Calculated properties

Crystal & Case & Theory & Remark & Result \\
\hline
amorphous SiO2 with 4.1 OH per nm² & reaction O-H* + Cu(hfac)2 → O-Cu(hfac)* + Hhfac (Cu(hfac)2 = bis(hexafluoroacetylacetonato)copper) at a full inhibitor layer of (dimethylamino)trimethylsilane (bound by SiMe3(NMe2) + H* → SiC3H9* + C2H7N; 2.8 per nm²), less one molecule per cell,, 1.45 nm² cell, gas at 10 Pa & transition-state theory on rev-vdW-DF2//r2SCAN+rVV10 & not checked against measurements; an unconfirmed saddle; one patch of a glass that a learned potential made; the slab has a lower form; with estimated vibrations & log10 of the net rate per site in s⁻¹ at 150 °C, for this reaction in the absence of competing ones -9.0; log10 of the net rate per site in s⁻¹ at 250 °C, for this reaction in the absence of competing ones -7.8; log10 of the net rate per site in s⁻¹ at 350 °C, for this reaction in the absence of competing ones -6.9 \\
amorphous HfO2 with 6.7 OH per nm² & reaction Hf(NEtMe)4 → HfC12H32N4(H)* (in which the surface's O-H bond parts, with what it took from the surface in brackets; Hf(NEtMe)4 = tetrakis(ethylmethylamido)hafnium) at a full inhibitor layer of butylphosphonic acid (bound by BuPO3H2 + OH* → PC4H10O3* + H2O; 3.3 per nm²), less one molecule per cell,, 1.19 nm² cell, gas at 10 Pa & transition-state theory on rev-vdW-DF2//r2SCAN+rVV10 & not checked against measurements; from a constrained structure, not a true saddle; one patch of a glass that a learned potential made; the product can fall back, so it assumes a further step that takes 1 s; with estimated vibrations & log10 of the net rate per site in s⁻¹ at 150 °C, for this reaction in the absence of competing ones 0.2; log10 of the net rate per site in s⁻¹ at 250 °C, for this reaction in the absence of competing ones -3.4; log10 of the net rate per site in s⁻¹ at 350 °C, for this reaction in the absence of competing ones -5.8 \\
bare TiN(100) & reaction Mo(CO)6 → Mo(CO)5* + CO*, 1.16 nm² cell, gas at 10 Pa & transition-state theory on rev-vdW-DF2//r2SCAN+rVV10 & this method missed its lab check on sticking probabilities; a higher saddle may lie on the way; an unconfirmed saddle; the product can fall back, so it assumes a further step that takes 1 s & log10 of the net rate per site in s⁻¹ at 150 °C, for this reaction in the absence of competing ones 4.1; log10 of the net rate per site in s⁻¹ at 250 °C, for this reaction in the absence of competing ones 1.4; log10 of the net rate per site in s⁻¹ at 350 °C, for this reaction in the absence of competing ones -1.3; log10 of the net rate per site in s⁻¹ at 450 °C, for this reaction in the absence of competing ones -3.3 \\
clean Cu(111) & reaction [C2H3O2]* + Ru(EtCp)(dmpd) → dmpd* + [C2H3O2]Ru(EtCp)* (Ru(EtCp)(dmpd) = (2,4-dimethylpentadienyl)(ethylcyclopentadienyl)ruthenium) at a full inhibitor layer of acetic acid (bound by AcOH → C2H3O2* + ½ H2; 6.7 per nm²), A = 1.48 nm², P = 10 Pa & transition-state theory on r2SCAN+rVV10 & not checked against measurements; a surface atom is drawn up, over an unknown barrier; from a constrained structure, not a true saddle; the final products' energy is unknown; with estimated vibrations & log10 of the net rate per site in s⁻¹ at 150 °C, for this reaction in the absence of competing ones -48.5; log10 of the net rate per site in s⁻¹ at 250 °C, for this reaction in the absence of competing ones -39.4; log10 of the net rate per site in s⁻¹ at 350 °C, for this reaction in the absence of competing ones -33.2 \\
clean W(110) & reaction Hf(NMe2)4 → C8H23HfN4* + H* (by C-H scission; Hf(NMe2)4 = tetrakis(dimethylamido)hafnium) at a full inhibitor layer of dichlorodimethylsilane (bound by SiMe2Cl2 → SiC2H6* + 2 Cl*; 2.0 per nm²), less one molecule per cell,, A = 1.48 nm², P = 10 Pa & transition-state theory on optB88-vdW//r2SCAN+rVV10 & not checked against measurements; assumes that the H is carried off; with estimated vibrations & log10 of the net rate per site in s⁻¹ at 150 °C, for this reaction in the absence of competing ones 3.1; log10 of the net rate per site in s⁻¹ at 250 °C, for this reaction in the absence of competing ones 1.2; log10 of the net rate per site in s⁻¹ at 350 °C, for this reaction in the absence of competing ones 0.0 \\